{"compound": "Ti-Cu compound TiCu8", "space_group": "I4/mmm", "system": "(110) surface, 10.9 Å film", "method": "PBEsol", "work function [eV]": 4.59}
{"compound": "Cu2GeS3 (copper germanium sulphide)", "space_group": "Imm2", "system": "(010) surface, 22.1 Å film", "method": "SG4", "work function [eV]": 4.64}
{"compound": "tantalum niobium carbide Ta4NbC5", "space_group": "I4/m", "system": "(001) surface, 4.4 Å film", "method": "PBEsol", "work function [eV]": 3.36}
{"compound": "Ag-Cu compound Ag4Cu", "system": "thin film exposing the (0001) face, about 11 Å thick ({111} on the underlying cubic axes), with Li for the outermost Ag", "method": "HSE06", "remark": "doubtful", "work function [eV]": 3.63}
{"compound": "CrTi2MoN4", "space_group": "P3m1", "system": "(11-20) surface, 5.6 Å film", "method": "HISS", "remark": "doubtful: this k-mesh is coarse for a metal", "work function [eV]": 3.48}
{"compound": "hafnium zirconium nitride Hf2ZrN", "space_group": "Cmmm", "system": "(100) surface, 4.8 Å film", "method": "N12", "work function [eV]": 3.58}
{"compound": "NbW4S5Se5", "system": "Br_Se center (site 1 of 5) in a sheet, 1 in 10", "method": "PBEsol", "work function [eV]": 5.35}
{"compound": "titanium niobium antimonide TiNbSb", "space_group": "P4/nmm", "system": "(100) surface, 8.8 Å film", "method": "r2SCAN+SOC", "work function [eV]": 3.76}
{"compound": "V-Au compound VAu3", "space_group": "P4/nmm", "system": "(110) surface, 6.6 Å film", "method": "r2SCAN", "remark": "doubtful", "work function [eV]": 4.93}
{"compound": "Zr-Ag compound Zr3Ag5", "space_group": "P4/mmm", "system": "(110) surface, 11.8 Å film", "method": "HISS", "work function [eV]": 4.21}
{"compound": "manganese iron arsenide MnFeAs", "space_group": "P-62m", "system": "(10-10) surface, 10.7 Å film", "method": "r2SCAN", "work function [eV]": 4.28}
{"compound": "V5Mo", "space_group": "C2/m", "system": "(010) surface, 8.5 Å film", "method": "PBEsol", "work function [eV]": 4.80}
{"compound": "Mo-Rh-Pt compound MoRhPt", "space_group": "I4mm", "system": "(110) surface, 3.9 Å film", "method": "HSE06", "remark": "doubtful", "work function [eV]": 4.82}
{"compound": "Ti-Al-Pb compound Ti5AlPb2", "space_group": "I4/mcm", "system": "(100) surface, 10.6 Å film", "method": "r2SCAN", "work function [eV]": 4.33}
{"compound": "L12 FePd3", "system": "(311) surface, 6.9 Å film", "method": "TM", "work function [eV]": 4.79}
{"compound": "Hf5Se6Te4", "system": "Sb_Te center (site 3 of 4) in a sheet, 1 in 8", "method": "PBEsol", "work function [eV]": 5.10}